Computed values

[DSH] Sc2O2S in P-3m1, -4.5% uniaxial strain along [0001], other dimensions held: calculated smallest direct gap = 4.530 eV
[rMS-RPBEl] RuPdNi2Si2 in P4mm: volume per atom = 12 Å³ per atom
[DFT-LDA] Au2Cu2SnSb in I4mm, #107: density of states within about 0.2 eV of the Fermi energy = 0.311 states/eV per atom
[HSE06+D3(BJ)] HfSSe in P3m1, #156, ε_biax = -2% in the (0001) plane: volume per atom = 22 Å³ per atom
[HSE] Mg2Sc2Pd in I4/mmm, #139: lowest optical phonon frequency at Γ (imaginary shown as negative) = 88.70 cm-1
[HSE12] Ta3Ru4Al in Cmmm, #65: calculated band gap Eg = 0.0 eV
[AM05] VFeCoSn in F-43m, #216: lowest optical phonon frequency at Γ (imaginary shown as negative) = 165.1 cm-1
[HSE] Hg2Zn2Se3Te in R3m, #160: calculated smallest direct gap = 0.570 eV, mh* (harmonic average over directions) = 0.145 m₀